| formula | space group | case | theory | remark | result |
|---|---|---|---|---|---|
| pair of neutral N and Al atoms in vacuum | - | lowest-energy state found, zero impact parameter, as a function of c.m. collision energy | scalar-relativistic PBE0 | not checked against measurements | distance of closest approach at 1 eV 1.356 Å; distance of closest approach at 3 eV 1.283 Å; distance of closest approach at 10 eV 1.143 Å; distance of closest approach at 30 eV 0.947 Å; distance of closest approach at 100 eV 0.674 Å; distance of closest approach at 300 eV 0.4725 Å |
| (CH$_{3}$)$_{3}$CNH$_{2}$(ads) → CH$_{3}$C(CH$_{2}$)(CH$_{3}$)NH$_{2}$(ads) + H(ads) on the Rh(111) surface | - | - | RPBE//rev-vdW-DF2 | - | forward activation barrier from the adsorbed reactant 0.92 eV; E$_{a}$,app (from the gas-phase reactant) 0.60 eV |
| InP (F-43m) with O on 3.12% of the P sites (6.1×10²⁰ cm⁻³) | - | periodic array of neutral dopants, at the undoped r2SCAN+rVV10 lattice, no spin-orbit coupling | TASK on r2SCAN geometries | not checked against measurements; its carriers are neither clearly free nor bound; the conduction band edge is ill-defined | spin-down (minority) shift on doping of the lowest branch of the split conduction band edge -0.738 eV; spectral weight (SW) of the lowest-energy minority-spin level arising from CBM splitting 47 %; energy of the second-lowest minority-spin CBM-derived level relative to the undoped CBM 0.309 eV; spectral weight of the 2nd-lowest sublevel of the split CB edge for minority spin 44 % |
| Al3Os2 | I4/mmm, No. 139 | chlorine dopant on an aluminum site, the 4e Al site | RPBE | not checked against measurements | E$_{f}$ − E$_{f}$,min for Cl sites, Os-rich limit bounded by zero native defect formation energy 0.00 eV; E$_{f}$ − E$_{f}$,min for Cl sites, Al-rich limit bounded by zero native defect formation energy 1.07 eV; E$_{f}$ − E$_{f}$,min for Cl sites at mid-range chemical potentials 0.00 eV |
| wurtzite AlN with Sc on 20.8% of the cation sites | - | stress-free, one quasi-random Al38Sc10N48 cell | r2SCAN+rVV10 | - | V/N$_{cation}$ 22.16 Å^3; c/a axial ratio 1.565; ⟨u⟩ 0.3885 |
| a-In–Ga–Zn–O with cation ratio In:Ga:Zn = 2:1:1 | - | In atom (bonded to 6 O; 3.75 Å from the defect) at an O vacancy (charge 0; the missing O was bonded to 3 In; nearest metals In at 1.7 Å, In at 1.9 Å, In at 2.3 Å, In at 3.1 Å and Ga at 3.3 Å) | r2SCAN | not checked against measurements; a learned potential made the glass; with the core hole its sign may differ | initial-state In 1s core-level binding energy shift relative to the In average in the defect-free film 0.33 eV; initial-state ΔBE(In 1s) vs. the same atom without the defect -0.05 eV |
| orthorhombic NiSi | Pnma | substitutional silver on the nickel site ($\mathrm{Ag_{Ni}}$) | r2SCAN | not checked against measurements | defect formation energy of dissolved Ag, chemical potentials fixed by bulk Ag and bulk Ni 2.62 eV |
| aqueous conversion of [MoCl2(OH)3(H2O)]⁻ (distorted octahedral, triplet) to [MoCl2(OH)3]⁻ (trigonal bipyramidal, triplet) | - | water gained or lost referenced to the liquid | r2SCAN-D4/SMD//B3LYP-D4 with no outer waters | not checked against measurements | ΔG° at 25 °C -9.6 kJ mol⁻¹ |
| amorphous Ga-Zn mixed oxide with a molar Ga-to-Zn ratio of 1:5 | - | O atom (neighbours Zn at 1.91 Å (which has 3 O), Zn at 2.01 Å (4 O), Zn at 2.05 Å (4 O), Zn at 2.08 Å (4 O); 3.82 Å from the defect) at an O vacancy holding one H (charge 0; as H on metal; the missing O was bonded to 5 Zn; nearest metals Zn at 2.0 Å, Zn at 2.2 Å, Zn at 2.2 Å, Zn at 2.4 Å and Zn at 2.4 Å) | LAK on r2SCAN geometries | not checked against measurements; a learned potential made the glass; it may ionize in a larger cell; this form is never the stable one in HSE06 | isotropic hyperfine interaction constant of the ¹⁷O nucleus -49.8 MHz; principal ¹⁷O HFCC (smallest in magnitude) -39.7 MHz; ¹⁷O hyperfine principal value (intermediate in magnitude) -40.0 MHz; largest-magnitude principal value of the ¹⁷O hyperfine tensor -69.7 MHz |
| initially bare Si(100), with buckled dimers (p(2×2)), after adsorbing 6.8 HBr per nm² | - | 1.18 nm² cell | HSE06//r2SCAN+rVV10 | a rebuilt layer, which a real surface needn't reach; r2SCAN+rVV10 missed its lab check on level shifts | slab VBM vs. vacuum -6.33 eV; lowest empty electronic level of the slab, measured from vacuum -4.31 eV |
| monoclinic (P21/c) Hf0.5Zr0.5O2 with La on 6.25% of the cation sites and P on 6.25% of the cation sites | - | stress-free, one quasi-random Hf14Zr14La2P2O64 cell | r2SCAN | - | one third of the trace of the static dielectric tensor at fixed strain 22.1; smallest principal static relative permittivity, strain-clamped 17.0; intermediate principal clamped static permittivity ε^S 19.1; maximum principal static dielectric constant, strain-clamped 30.3 |
| NH$_{3}$-assisted Mo-O hydrolysis step in aqueous etching of MoO$_{3}$ (modeled by the MoO$_{2}$(OH)-OMoO$_{2}$OH cluster) | - | microsolvated by 3 additional H2O, c(etchant) = 1 mol/L, bond hydrolysis | ωB97M-V/SMD//B3LYP-D4 | this method missed its lab check; the change with temperature is unreliable; the metal has fewer neighbors than in many solids, so may react far more easily than its film; the metal may hold too few waters; ωB97M-V's barriers on metals are below measured ones; forms with a further bridge, which can be much lower, were left out | Gibbs energy of activation at 80 °C taken as the largest increase from the reactants or any preceding minimum 31.8 kJ mol⁻¹; log10 of the Eyring rate constant per bond (s⁻¹) at 80 °C and 1 M etchant 8.2 |
| single I-for-Al substitution in the terminating Al plane of RuAl(100) | - | - | BEEF-vdW on rescaled rev-vdW-DF2 geometries | the same calculation in rev-vdW-DF2 missed its lab check on pure metals; metastable, as the impurity lies lower away from the site | substitution energy of I for Al (I referenced to gas-phase HI minus ½ H$_{2}$, Al to solid Al) 1.21 eV; E$_{seg}$ (vs. equivalent site 5.8 Å deep, negative when this site is preferred) -2.13 eV |
| polar orthorhombic (Pca21) HfO2 | - | (101) film at 0% biaxial strain | r2SCAN | not checked against measurements | one third of the trace of the static dielectric tensor at fixed strain 21.6; out-of-plane static dielectric constant at fixed strain 20.6; mean optical dielectric constant 4.71; low-frequency dielectric constant along [100], the long axis, at constant strain 19.2; ε$_{22}$^S (static) 23.7; static dielectric tensor component ε$_{33}$ at fixed strain, with 3 along the polar axis c 22.0 |
| C15 LuRh$_{2}$ | Fd$\bar{3}$m | after r2SCAN structural relaxation | r2SCAN + spin-orbit coupling + Boltzmann transport with a constant relaxation time | the same calculation in r2SCAN missed its lab check on Hall coefficients for a constant mean free path | ordinary Hall effect (OHE) coefficient at 295 K (weak field, negative for electrons) 0.006 ×10⁻¹⁰ m³/C |
| amorphous InGaZnO$_{4}$ quenched at 270 K/ps | - | In atom (neighbours O at 2.16, 2.23, 2.25, 2.32 and 2.34 Å; nearest metal Ga at 2.97 Å; 2.08 Å from the defect) with the most spin in its sphere at an O vacancy (charge +1; the missing O was bonded to 3 In and 1 Ga; nearest metals In at 2.1 Å, In at 2.3 Å, Ga at 2.7 Å, In at 2.8 Å and In at 3.6 Å) | HSE06 on r2SCAN geometries | not checked against measurements; a learned potential made the glass; it may ionize in a larger cell; this method's Ga and In couplings were 30 to 70% too small in two measured radicals; the isotropic part lacks core polarization; this form is never the stable one in HSE06 | A$_{iso}$(¹¹⁵In) 5603 MHz; principal ¹¹⁵In hyperfine coupling constant of least magnitude 5523 MHz; intermediate-magnitude principal value of the ¹¹⁵In hyperfine tensor 5525 MHz; ¹¹⁵In hyperfine coupling tensor principal component (largest in magnitude) 5760 MHz |